- wurtzite AlN [P6₃mc], C(N)-Hf(Al) complex, charge +1, spin 1/2, about C3v symmetry, nucleus: Al with 4 N at 1.89 Å, 4.26 Å from the atom with the most spin, mean of 6 alike: r2SCAN on HSE06 geometries quadrupole coupling eQVzz/h of ²⁷Al 1.11 MHz, net spin on the atom (in its Voronoi cell) 0.002 electrons
- α-Al₂O₃, point defect Ir(Al), charge -2, spin 1, about C3 symmetry, nucleus: Al with 6 O at 1.81 to 2.08 Å, 2.76 Å from the atom with the most spin, mean of 3 alike: HSE06 hybrid DFT (remark: this charge is never the stable one) quadrupole coupling eQVzz/h of ²⁷Al -3.06 MHz, field-gradient asymmetry η 0.29, net spin on the atom (in its Voronoi cell) 0.001 electrons, net s spin on the atom (in its PAW sphere) -0.001 electrons, net p spin on the atom (in its PAW sphere) -0.001 electrons